DFT results

InGaZnO₄ quenched into the amorphous state at 270 K ps⁻¹, O atom (bonded to 2 In and 1 Zn; to 2 In and 2 Zn without the defect; 3.56 Å from the defect) at interstitial H (charge -1; as H on metal; nearest metals In at 1.8 Å, Zn at 2.1 Å, In at 2.8 Å, Ga at 3.1 Å and Zn at 3.3 Å) by r2SCAN (remark: such values missed their lab check; a learned potential made the glass; usually not the lowest form at this charge; includes a lasting rearrangement of the glass) => quadrupole coupling C_Q of ¹⁷O 3.45 MHz, field-gradient asymmetry η 0.88